Calculated properties

formula, space group, case, method, E_vac − E_CBM [eV], measured
HgZn2S2Se, P3m1, "(11-20) facet, film thickness 6.0 Å", HSE06, 3.81, -
gallium tin telluride (Ga2SnTe), I-42d, "(1 1 0) facet, film thickness 8.7 Å", HSE06, 3.77, -
silver telluride (Ag3Te), P63/mmc, "(0001) facet, film thickness 4.7 Å", PBEsol, 4.04, -
cubic potassium fluorogermanate, -, "(1 1 0) facet, film thickness 5.8 Å", HISS, 1.35, -
Ba2ZnSn intermetallic, P21/m, "(0 1 0) facet, film thickness 7.2 Å", HSE06, 2.68, -
CdGa4Sb4S, R3m, "(11-20) facet, film thickness 4.3 Å", PBEsol, 3.81, -
mercury zinc selenide (Hg2ZnSe3), P3m1, "(11-20) facet, film thickness 4.2 Å", r2SCAN, 4.01, -
Bi2SeO6, Ccce, "(1 1 0) facet, film thickness 10.7 Å", HISS+SOC, 3.79, -
SnO (stannous oxide), Pca21, "sheet, 1L", rVV10, 2.79, "SnO (P4/nmm): electron affinity = 3.8 eV (printed film about 4 nm thick, UPS)"
beta-PbO2, P42/mnm, "(110) surface, 14.1 Å film", HSEsol, 7.84, -
Ag3BrI2, Imm2, "(010) surface, 6.7 Å film", r2SCAN, 3.62, -
Ga5P3As2, Imm2, "(1 0 0) facet, film thickness 7.8 Å", mTASK, 3.30, -
barium selenide (Ba2Se3), P-1, "(0 1 0) facet, film thickness 9.8 Å", HISS, 1.59, -
LiZnPO4 (lithium zinc phosphate), I-4, "(1 0 0) facet, film thickness 11.8 Å", PBEsol, 3.85, -
Ca2AuO2Br, R-3m, "(11-20) facet, film thickness 5.7 Å", WC, 1.46, -
LaFI2, -, sheet, optB88-vdW, 3.88, -